First-principles data

Formula  Space group  Theory  Bulk modulus [GPa]
La₂CuZn₄Al₃  P4̄m2, No. 115  HISS  76
Sc₈Co₆GaGe  I4/mmm, No. 139  MACE-MPA-0 (machine-learned potential)  103
CoNiCu₃  I4mm, No. 107  PBEsol  191
ordered Ta₀.₂₅Nb₀.₇₅W  Pmmm, No. 47  HSE06  255